GeSiO4 (P-421m), +1% biaxial strain in the (001) plane by PBEsol → relative change in the (001) interplanar spacing -0.547 %
Co$_{2}$Si$_{2}$Zr (I4/mmm, no. 139), +1% (001) biaxial strain by PBEsol → relative change in the (001) interplanar spacing -0.759 %
C$_{2}$TaW (P4/mmm, no. 123), -1.5% (001) biaxial strain by PBEsol → relative change in the (001) interplanar spacing 0.449 %
CdZnO2 (P-4m2), -2.4% biaxial strain in the (001) plane by PBEsol → relative change in the (001) interplanar spacing 3.607 %
ZnIn$_{2}$Te$_{4}$ (zinc indium telluride) (I$\bar{4}$, no. 82), +0.5% (001) biaxial strain by LDA → relative change in the (001) interplanar spacing -0.541 %
ThCr2Si2-type Co$_{2}$PrSi$_{2}$, +0.8% (001) biaxial strain by PBE (remark: doubtful: the reference from which the result counts may be unsound) → relative change in the (001) interplanar spacing -3.331 %
Al$_{7}$CuRu$_{8}$ (I4/mmm, no. 139), +1% (001) biaxial strain by r2SCAN → relative change in the (001) interplanar spacing -0.943 %
N$_{2}$Se$_{2}$VW (P4/mmm, no. 123), -3% (001) biaxial strain by PBE+D3(BJ) → relative change in the (001) interplanar spacing 1.718 %
BaCu$_{2}$O$_{5}$Y (P4/mmm, no. 123), -1.5% (001) biaxial strain by r2SCAN → relative change in the (001) interplanar spacing 1.464 %
ordered Hf$_{0.25}$Zr$_{0.75}$O$_{2}$ (P$\bar{4}$m2, no. 115), -2.4% (001) biaxial strain by PBEsol → relative change in the (001) interplanar spacing 1.187 %
Al$_{6}$TaTi (P4/mmm, no. 123), +1% (001) biaxial strain by PBE → relative change in the (001) interplanar spacing -0.395 %
Sr2HfTiO6 (P4/mmm), -1.5% biaxial strain in the (001) plane by PBEsol → relative change in the (001) interplanar spacing 0.770 %
GeHfO$_{8}$Si$_{2}$ (I$\bar{4}$m2, no. 119), -3% (001) biaxial strain by PBEsol → relative change in the (001) interplanar spacing 2.495 %
Ba$_{2}$O$_{6}$SnTi (P4/mmm, no. 123), +3% (001) biaxial strain by PBE → relative change in the (001) interplanar spacing -1.835 %
NbO$_{6}$Sr$_{2}$Ti (P4/mmm, no. 123), -3% (001) biaxial strain by PBE → relative change in the (001) interplanar spacing 1.811 %
CaNb2O6 (P42/mnm), -1.2% biaxial strain in the (001) plane by r2SCAN → relative change in the (001) interplanar spacing 0.766 %
CoFe$_{7}$Ni$_{5}$Pd (P4mm, no. 99), -0.5% (001) biaxial strain by PBEsol → relative change in the (001) interplanar spacing 0.567 %
FePt$_{3}$ (P4/mmm, no. 123), +1% (001) biaxial strain by PBEsol → relative change in the (001) interplanar spacing -1.207 %
ordered PbS$_{0.5}$Se$_{0.5}$ (P4/nmm, no. 129), +1.5% (001) biaxial strain by r2SCAN → relative change in the (001) interplanar spacing -0.313 %
tetragonal lead(II) titanate (P4mm, no. 99), +1% (001) biaxial strain by PBEsol → relative change in the (001) interplanar spacing -2.418 %
O$_{6}$PbSrTi$_{2}$ (P4/mmm, no. 123), +2.4% (001) biaxial strain by PBE → relative change in the (001) interplanar spacing -1.621 %
LiCuIn2Te4 (I-4), +2% biaxial strain in the (001) plane by PBEsol → relative change in the (001) interplanar spacing -2.365 %
AgAuF4 (I4/mcm), +1% biaxial strain in the (001) plane by r2SCAN → relative change in the (001) interplanar spacing -1.177 %
Ag$_{2}$MgS$_{4}$Si (I$\bar{4}$, no. 82), +4.5% (001) biaxial strain by PBEsol → relative change in the (001) interplanar spacing -6.719 %
VNbCN (P4/mmm), -2.4% biaxial strain in the (001) plane by PBEsol → relative change in the (001) interplanar spacing 0.953 %
rutile tin(IV) oxide, +2% (001) biaxial strain by PBE → relative change in the (001) interplanar spacing -1.244 %
BiSb$_{3}$Se$_{3}$Te$_{3}$ (R3m, no. 160), -0.75% (001) biaxial strain by r²SCAN+D3(BJ) → relative change in the (001) interplanar spacing 0.810 %
Fe$_{2}$GaMn (I4/mmm, no. 139), +0.75% (001) biaxial strain by PBEsol → relative change in the (001) interplanar spacing -0.737 %
BiNa$_{2}$SbSc (P4/nmm, no. 129), +1.6% (001) biaxial strain by PBEsol → relative change in the (001) interplanar spacing -0.977 %
Hf$_{2}$N (dihafnium nitride) (P4$_{2}$/mnm, no. 136), +1.5% (001) biaxial strain by PBEsol → relative change in the (001) interplanar spacing -0.752 %
TaNbO5 (P2/m), +2.4% biaxial strain in the (001) plane by r2SCAN → relative change in the (001) interplanar spacing 0.159 %
AsEuGaRu$_{2}$ (I4mm, no. 107), +1.5% (001) biaxial strain by PBE → relative change in the (001) interplanar spacing -1.461 %